First-principles data

NiCr2B2 (space group P4/mbm, no. 127) by AM05 => electronic DOS in a window of about ±0.4 eV centered on the Fermi energy 0.733 states/eV per atom
Mo2Ta2S7Te (space group P3m1, no. 156), neutral v_S (site 7 of 7), calculated in a cell of 36 atoms by LDA => electronic DOS in a window of about ±0.4 eV centered on the Fermi energy 0.372 states/eV per atom